{"compound": "HfCp2Cl2 adsorbed on amorphous SiO2 with 4.1 OH per nm²", "system": "not dissociated, surface concentration 0.69E14 cm-2", "method": "r2SCAN+rVV10", "remark": "this method missed its lab check; one small patch, and a learned potential made the glass; the surface is metastable, as it has a lower form", "E_ads (negative for stable adsorption) [eV]": -1.27}